Calculated properties

C$_{2}$NbTa (P4/mmm, No. 123) by r²SCAN (remark: without LO-TO splitting) -> highest-frequency Γ mode without LO–TO splitting 594 1/cm
AlAs$_{6}$Ga$_{7}$P$_{2}$ (R3, No. 146) by GGA-PBEsol -> formation enthalpy -0.22 eV per atom
HfO$_{8}$Zr$_{3}$ (I$\bar{4}$2m, No. 121), under biaxial strain of +1.5% in the (001) plane by GGA-PBE (remark: doubtful) -> minimum distance from Hf to its nearest neighbors 2.097 Å, longest Hf–X distance (X = first-shell neighbor) 2.097 Å
CdSeSnTe (R3m, No. 160) by rev-vdW-DF2 -> D(E) averaged from about 0.2 eV below to about 0.2 eV above E$_{F}$ 0.161 states/eV per atom, mean Fermi speed 4.967 10⁵ m/s